Computed values

At the PBEsol on r2SCAN+rVV10 geometries level, a slab model of the orthorhombic Pca21 Hf0.5Zr0.5O2 (011) surface (free-standing, 16 cation layers) (bare faces, alternately stacked Hf and Zr planes, polar direction parallel to c) (remark: not checked against measurements) shows an energy of the parent bulk crystal relative to the bulk monoclinic (P21/c) phase of 55.2 meV per cation.

According to one-shot HSE06 on r2SCAN+rVV10 orbitals and geometries, a free-standing (101) film of 8 cation layers cut from tetragonal (P42/nmc) HfO2 (indexed on a 3.6 × 3.6 × 5.2 Å cell, with 4 H2O taken up on each face per 45 Å² cell) (remark: not checked against measurements) has an energy of the parent bulk crystal relative to the bulk monoclinic (P21/c) phase of 155.5 meV per cation.